Computed values

K$_2$NaTlP$_2$ [Ibam, no. 72]
functional: r2SCAN+rVV10 shifted to the HSE06 gap
calculated absorption onset energy minus bandgap: 0.22 eV
direct absorption onset at α = 10 μm⁻¹: 2.04 eV
direct-transition absorption coefficient α(589 nm): 15 per μm
theoretical maximum power conversion efficiency of a 0.5 μm thick solar cell from direct absorption: 26.7 %